{"formula": "rutile tin dioxide", "sg": "No. 136", "case": "Sc_Sn defect, charge +1, spin 1, about C2v symmetry, nucleus: Sn with 6 O at 2.06 to 2.08 Å, 3.61 Å from the atom with the most spin, mean of 4 alike", "xc": "r²SCAN on HSE06 geometries", "remark": "the isotropic part lacks core polarization", "isotropic ¹¹⁹Sn hyperfine coupling a [MHz]": 21.2, "axial ¹¹⁹Sn hyperfine coupling b (A∥ = a + 2b) [MHz]": -0.58}